MgZn2AsClI2 [No. 6] / r2SCAN meta-GGA (remark: doubtful) / hole mass (harmonic mean over directions) 0.395 m_e
Sr2ThAg2S5 [No. 12] / SG4 / hole mass (harmonic mean over directions) 0.706 m_e / shear modulus (Hill average) 23.96 GPa / Young's modulus (Hill average) 62.41 GPa / Poisson's ratio (Hill average) 0.303 / longitudinal speed of sound in a polycrystal 3.889 km/s
B5N4As [No. 82] / r2SCAN meta-GGA / hole mass (harmonic mean over directions) 0.570 m_e / shear modulus (Hill average) 277.6 GPa / Young's modulus (Hill average) 633.1 GPa / elastic constant C11 635.0 GPa / elastic constant C12 96.82 GPa
BiGaO3 [No. 8] / rev-vdW-DF2 / hole mass (harmonic mean over directions) 0.845 m_e